formula, theory, remark, result
gas-phase conversion of CrO2Cl2 to CrO2(SiHCl2)Cl via silylation by SiH2Cl2 with release of HCl, ωB97X-D3(BJ), "a species has a lower, rearranged form", reaction entropy at 298 K and 1 bar -7.0 J/(mol K); zero-point contribution to the reaction enthalpy -7.0 kJ/mol
gas-phase dissociation SbCl2(OtBu) → SbCl(OtBu) + Cl, B2GP-PLYP-D3(BJ)//ωB97X-D3(BJ), not checked against measurements, bond dissociation energy at 0 K 3.47 eV